According to r²SCAN, Bi₃MnS₆ in P2₁/m has a sizes of spin moments (with spin-orbit coupling, Mn) of 3.64 μB.

At the r²SCAN level, CrNiPdPt in I-4m2 shows a sizes of spin moments (with spin-orbit coupling, Cr) of 3.06 μB and a sizes of spin moments (with spin-orbit coupling, Ni) of 0.78 μB.

According to r²SCAN, Zn₂MnWN₄ in I4̄2m has a sizes of spin moments (with spin-orbit coupling, Mn) of 3.84 μB.

According to r²SCAN+U, SrFeTeO₆ in P3̄1c has a sizes of spin moments (with spin-orbit coupling, Fe) of 3.40 μB and a net spin moment (with spin-orbit coupling) of 4.00 μB per formula unit.

According to r²SCAN, Rh₂Pt₆Zn in C2/m has a sizes of spin moments (with spin-orbit coupling, Rh) of 0.59 μB, a sizes of spin moments (with spin-orbit coupling, Pt) of 0.17 μB and a net spin moment (with spin-orbit coupling) of 2.12 μB per formula unit.

According to r²SCAN+rVV10, PdUSe₄ in P2/m has a sizes of spin moments (with spin-orbit coupling, U) of 1.25 μB.

According to r²SCAN, Pu₄PS₃ in I4/mmm has a sizes of spin moments (with spin-orbit coupling, Pu) of 4.68 μB.

At the r²SCAN level, PdSb₂O₆ in P4₂/mnm shows a sizes of spin moments (with spin-orbit coupling, Pd) of 1.26 μB.

At the r²SCAN level, Ti4GaSb in P4/mcc shows a sizes of spin moments (with spin-orbit coupling, Ti) of 0.57 μB.

According to r²SCAN, Yb₂Te₄SO₁₄ in P1̄ has a sizes of spin moments (with spin-orbit coupling, Yb) of 0.86 μB.

According to r²SCAN+rVV10, Ce2Pb3Bi3 in Pmmm has a sizes of spin moments (with spin-orbit coupling, Ce) of 1.08 μB.

At the r²SCAN+rVV10 level, PaBr₃ in P1̄ shows a sizes of spin moments (with spin-orbit coupling, Pa) of 1.35 μB and a net spin moment (with spin-orbit coupling) of 1.94 μB per formula unit.

At the r²SCAN+U level, Ca₄Ni₅Te₃O₁₈ in C2/c shows a sizes of spin moments (with spin-orbit coupling, Ni) of 1.67 μB.

At the r²SCAN+rVV10 level, Ta2VSe2S4 in R3m shows a sizes of spin moments (with spin-orbit coupling, Ta) of 0.28 μB, a sizes of spin moments (with spin-orbit coupling, V) of 1.04 μB and a net spin moment (with spin-orbit coupling) of 2.24 μB per formula unit.

At the r²SCAN level, FeRuIr2 in Pmmm shows a sizes of spin moments (with spin-orbit coupling, Fe) of 3.06 μB.

At the r²SCAN level, CrRh₂Pt in I4̄m2 shows a sizes of spin moments (with spin-orbit coupling, Cr) of 2.86 μB.

According to r²SCAN+U, AcFeO₃ in Pm3̄m has a sizes of spin moments (with spin-orbit coupling, Fe) of 3.89 μB.

According to r²SCAN+U, BiUTiO₆ in P3̄1c has a sizes of spin moments (with spin-orbit coupling, U) of 0.83 μB and a net spin moment (with spin-orbit coupling) of 0.93 μB per formula unit.

According to r²SCAN, Ta₃VGa₂C₂ in P3m1 has a sizes of spin moments (with spin-orbit coupling, V) of 0.31 μB.

According to r²SCAN+rVV10, Ba₄NpSe₆ in R3̄c has a sizes of spin moments (with spin-orbit coupling, Np) of 2.88 μB and a net spin moment (with spin-orbit coupling) of 2.87 μB per formula unit.

At the r²SCAN+U level, HgNiF₂ in Fdd2 shows a sizes of spin moments (with spin-orbit coupling, Ni) of 1.69 μB.

According to r²SCAN, GdPt₂Si in Pnma has a sizes of spin moments (with spin-orbit coupling, Gd) of 7.02 μB and a net spin moment (with spin-orbit coupling) of 7.17 μB per formula unit.

At the r²SCAN+rVV10 level, TiNb₃Te₆ in P6₃22 shows a sizes of spin moments (with spin-orbit coupling, Ti) of 0.96 μB and a net spin moment (with spin-orbit coupling) of 1.07 μB per formula unit.

According to r²SCAN, VPd₆Bi in P4/mmm has a sizes of spin moments (with spin-orbit coupling, V) of 1.87 μB.

According to r²SCAN, Ni₆PtCu₅ in Immm has a sizes of spin moments (with spin-orbit coupling, Ni) of 0.50 μB, a sizes of spin moments (with spin-orbit coupling, Pt) of 0.24 μB and a net spin moment (with spin-orbit coupling) of 3.11 μB per formula unit.

At the r²SCAN level, RhPd8Pt2 in C2/m shows a sizes of spin moments (with spin-orbit coupling, Rh) of 1.36 μB, a sizes of spin moments (with spin-orbit coupling, Pd) of 0.38 μB, a sizes of spin moments (with spin-orbit coupling, Pt) of 0.39 μB and a net spin moment (with spin-orbit coupling) of 5.00 μB per formula unit.

At the r²SCAN level, FeNi₄Pt in Cmmm shows a sizes of spin moments (with spin-orbit coupling, Fe) of 3.26 μB, a sizes of spin moments (with spin-orbit coupling, Ni) of 0.83 μB, a sizes of spin moments (with spin-orbit coupling, Pt) of 0.40 μB and a net spin moment (with spin-orbit coupling) of 6.55 μB per formula unit.

According to r²SCAN, Co₂Te₃ in R3̄c has a sizes of spin moments (with spin-orbit coupling, Co) of 1.15 μB and a net spin moment (with spin-orbit coupling) of 1.95 μB per formula unit.

At the r²SCAN level, CmO₂ in Fm3̄m shows a sizes of spin moments (with spin-orbit coupling, Cm) of 5.69 μB, a sizes of spin moments (with spin-orbit coupling, O) of 0.16 μB and a net spin moment (with spin-orbit coupling) of 5.82 μB per formula unit.

According to r²SCAN, NiIr4Ga3 in I4/mmm has a sizes of spin moments (with spin-orbit coupling, Ni) of 1.06 μB, a sizes of spin moments (with spin-orbit coupling, Ir) of 0.17 μB and a net spin moment (with spin-orbit coupling) of 1.70 μB per formula unit.

According to r²SCAN, CrPdAu₂ in P4/mmm has a sizes of spin moments (with spin-orbit coupling, Cr) of 3.81 μB.

At the r²SCAN level, ScVSn in P4/nmm shows a sizes of spin moments (with spin-orbit coupling, V) of 1.95 μB.